First-principles data

Q: What does ωB97X-D3(BJ) give for gaseous GaH3(PH3)⁻ (doublet, rearranged, anion of: trihydrido(phosphine)gallium)?
A: The minimum interatomic separation between Ga and H is 1.611 Å and the Ga–P distance is 3.631 Å.

Q: What does PBE0-D3(BJ) give for gaseous GaH3(OH2)?
A: The shortest Ga-H distance, centre to ligand is 1.554 Å, the longest Ga–H coordination distance at the Ga center is 1.565 Å, the coordination bond length Ga-O, central atom to ligand is 2.212 Å, the IAO net atomic charge on the central gallium atom is 0.38 e and the net atomic charge of the central gallium atom by Bader partitioning is 1.22 e.

Q: What does ωB97X-D3(BJ) give for gaseous GaH2(OMe)⁻ (doublet, anion of: dihydrido(methoxo)gallium)?
A: The shortest Ga–H bond length (central atom to ligand) is 1.615 Å, the maximum centre-to-ligand Ga–H distance is 1.628 Å, the Ga–O distance is 1.889 Å, the θ(H–Ga–H) is 115 degrees, the min ∠H-Ga-O is 106 degrees and the largest hydrogen–gallium–oxygen bond angle is 107 degrees.